Calculated properties

When Na4Mg3H10 (space group I4/mmm, #139) is calculated with r²SCAN, the NN Mg–H separation is 1.90 angstrom and the NN Na–H separation is 2.24 angstrom.

When β-SnS is calculated with HSE06 + spin-orbit coupling, the intrinsic Seebeck coefficient along the a axis at 300 K is 697 uV/K, the intrinsic Seebeck coefficient along the a axis at 600 K is 389 uV/K, the intrinsic Seebeck coefficient along the a axis at 900 K is 269 uV/K, the intrinsic S_bb(300 K) is -844 uV/K, the intrinsic S_bb(600 K) is -526 uV/K and the intrinsic S_bb(900 K) is -417 uV/K.

When SrMg2P2 (space group P-3m1) (at 600 K) is calculated with r²SCAN, the phonon thermal conductivity in the a direction inside one 100 nm grain is 2.9 W/m-K, the κ_L ∥ b (within one 100 nm grain) is 2.9 W/m-K and the lattice thermal conductivity along the c axis within a single 100 nm grain is 1.9 W/m-K.

When electrons in Be4TeO7 (space group F-43m) is calculated with HSE06 + spin-orbit coupling, the absolute Seebeck coefficient S(T = 300 K) at doping level N = 1e+18 cm⁻³ is -353 uV/K, the absolute Seebeck coefficient S(T = 300 K) at doping level N = 1e+19 cm⁻³ is -168 uV/K and the absolute Seebeck coefficient S(T = 300 K) at doping level N = 1e+20 cm⁻³ is -48 uV/K.